The 11 O atoms (those within 4 Å of the defect) at an O vacancy (charge +2; the missing O was bonded to 4 In; nearest metals In at 2.3 Å, In at 2.3 Å, In at 2.5 Å, In at 3.0 Å and In at 3.2 Å) in amorphous ternary oxide containing indium and gallium in a mole ratio of 3 to 1 was studied in r2SCAN (remark: not checked against measurements; a learned potential made the glass; includes a lasting rearrangement of the glass; without the cell's charged background, about 0.2 eV higher per unit of positive charge), where its average defect-induced change in the initial-state O 1s binding energy of the same atoms equals 0.20 eV.
A surface Ti atom (bonded to 5 N and H, and to C of the adsorbate; 0.1 Å below the adsorbate-free surface's top heavy atom) beside intact adsorbed (benzene)(1,3-cyclohexadiene)ruthenium on bare (100) face of TiN (adsorption density 0.86 nm⁻²) was studied in RPBE ΔSCF on r2SCAN+rVV10 geometries (remark: its lab check passed, but had no case like this; partly dissociated, with a bond stretched by over 18%; its calibration, in a metal, may not carry over), where its EB(Ti 2p3/2) (EF = 0, calibrated to one experimental line) equals 454.92 eV.
Within ωB97M-V//ωB97X-D3(BJ), the gas-phase dissociation Ta(NtBu)(NMe2)2⁻ → Ta(NtBu)(NMe2)⁻ + NMe2 (remark: not checked against measurements) is found to have a reaction energy for dissociation at 0 K of 3.78 eV.
Within rev-vdW-DF2, the reaction CH2CH2OH* → CH2CHOH* + H* on Mo(110) (remark: this method missed its lab check) is found to have an activation energy from the adsorbed reactant of 0.31 eV.